Calculated properties

PET-OMat-S (machine-learned potential) run on Au2Cu3 (space group I4/mmm), (110) surface, 8.6-Å-thick slab finished: surface energy = 1.05 J/m2; vs experimental value: Cu0.6Au0.4 (alloy): mean surface energy 0.93 J/m² (1123 K)
PBEsol run on AgIn2Sn2 (space group I4mm) (remark: without LO-TO splitting) finished: top optical phonon = 112 cm-1
HSE06 run on Mg2RhAu (space group P4/mmm) finished: density of states within about 0.2 eV of the Fermi level = 0.237 states/eV per atom, mean Fermi velocity = 7.475 10⁵ m/s
PET-OMat-S (machine-learned potential) run on SrCaB4C4 (space group I422) finished: shear modulus (Hill average) = 84.89 GPa, Young's modulus (Hill average) = 207.5 GPa, highest zone-centre vibration of the computed cell = 1260 cm⁻¹, energy of mixing from SrB2C2 and CaB2C2 in the I4/mcm structure = 11.60 meV/atom, Poisson's ratio (Hill average) = 0.222, longitudinal speed of sound in a polycrystal = 8.636 km/s
PET-OMAD-S (machine-learned potential) run on Ta5NbW (space group Cm) finished: bulk modulus = 181 GPa
HISS run on Li2ZnSiS4 (space group I-4), (100) surface, 8.3-Å-thick slab finished: computed smallest direct gap = 4.727 eV
r2SCAN run on LuPdAl (space group P-62m), (10-10) surface, 12.4-Å-thick slab finished: work function = 3.37 eV
r2SCAN+D3(BJ) run on MgY3N (space group R-3c), (10-10) surface, 7.9 Å film finished: surface energy = 1.43 J/m2
r2SCAN run on Pd12CuIn3 (space group P4/mmm), Cd_{In} center (site 1 of 2), substituted fraction x = 1/6 finished: substitution energy = 0.80 eV
MACE-MPA-0 (machine-learned potential) run on HfLi4Hg (space group C2/m) finished: elastic Debye temperature = 172.7 K
TASK run on MgCdCoAs2O8 (space group P1) finished: largest spin moment on one atom = 2.728 μB
PBEsol run on TiNbZn4 (space group F-43m), Cu_{Zn} center, substituted fraction x = 1/16 (remark: doubtful: the cells may be in different spin or electronic states, so their differences needn't come from the stated change) finished: density of states within about 0.4 eV of the Fermi level = 0.934 states/eV per atom